[PBEsol ΔSCF on r2SCAN+rVV10 geometries] hydroxylated wurtzite ZnO(0001) (5.6 bridging OH/nm²), I atom (in I3Sn; bonded to Sn, and to Zn of the surface; one of 2 alike) of the adsorbed product of the step O-H* + SnI4 → O-SnI3* + HI, adsorption density 0.92 nm⁻² (remark: not checked against measurements; the slab has an unscreened polarization field; the product may have lower forms): I 3d5/2 binding energy minus that of I bonded to Sn in gaseous SnI4 = -3.36 eV
[r2SCAN ΔSCF on r2SCAN+rVV10 geometries] (2×1)-reconstructed Ge(100) surface with one Ge–OH and one Ge–H per dimer, all Ge–OH on the same side of the row, I atom (in HISi; bonded to Si) of reacted SiH2I2 (split into H3IO2Si (with H2O2 from the slab, with no bond to the surface), H (on Ge) and I (on Ge)), adsorption density 0.78 nm⁻² (remark: not checked against measurements; other products may be lower): I 3d5/2 binding energy minus that of I bonded to Si in gaseous SiH2I2 = -1.78 eV, I 3d5/2 BE shift, initial-state part (reference: I bonded to Si in gas-phase SiH2I2) = -0.63 eV, final-state effect on the I 3d5/2 core-electron binding energy shift from I bonded to Si in gaseous SiH2I2 = -1.15 eV